First-principles data

Task: estimate the r²SCAN+rVV10 with HSE06 band edges result for rock-salt MgO(100) deposited on rock-salt KF(100).
Answer: valence offset (film less substrate) 2.85 eV and conduction offset (film less substrate) 1.14 eV

Q: What does r²SCAN+rVV10 with HSE06 band edges give for hexagonal WSe2(0001) deposited on rhombohedral RbTmO2(0001) (remark: 4f levels left out)?
A: The valence offset (film less substrate) is -0.554 eV and the conduction offset (film less substrate) is -4.26 eV.